DFT results

clean Si(100)-p(2×2) surface with asymmetric dimers, F atom (bonded to Si of the surface) of reacted HF (split into F (on Si) and H (on Si)), coverage 0.85 per nm²
functional: r²SCAN on r²SCAN+rVV10 geometries
remark: other products may be lower
Bader charge of F (ground state): -0.86 e
Bader charge of F (with the core hole, counting its charge): -0.06 e
adsorbate's gain of Bader electrons with the core hole (which overstates the charge transfer): 0.20

Ga2O3 in the amorphous phase, O atom (bonded to 3 Ga at 1.85 to 1.86 Å), defect-free, quenched sample 4
functional: LAK on r²SCAN geometries
remark: such values missed their lab check; a learned potential made the glass
quadrupole coupling C_Q of ¹⁷O: 5.41 MHz

conversion of HF and SiH(SiH3)(OSiH3)2 to SiHF(OSiH3)2 and SiH4 in an aqueous medium, undissociated molecules at 1 mol/L in pure water, no explicit solvent
functional: PBE0-D3(BJ)/SMD//B3LYP-D4
remark: checked against only a few measurements; the continuum hydrates HF too weakly
Gibbs energy of reaction at 25 °C: -143.8 kJ/mol

HBr on an AlN(0001) slab with NH2 on three out of four top Al atoms and NH3 on the others, coverage 1.00 per nm², reacted: split into Br (unbound) and H (on N), 1 Br-H bond opened
functional: rev-vdW-DF2//r²SCAN+rVV10
remark: not checked against measurements; the slab has an unscreened polarization field; other products may be lower
reactive adsorption energy from the gas (negative if exothermic): -1.24 eV